O_i in a melt-quenched a-InGaZnO4 model, dT/dt = -270 K/ps during the quench (at a site where it rests at charge 0 as a peroxide ion, with O bonded to Ga at 1.95 Å, Zn at 2.02 Å, and O bonded to Zn at 1.95 Å, In at 2.15 Å) was studied in HSE06 (relaxed in HSE06) (remark: a learned potential made the glass; not checked against measurements, and a related check on crystals missed; one site in one model), where its U_eff equals -0.76 eV.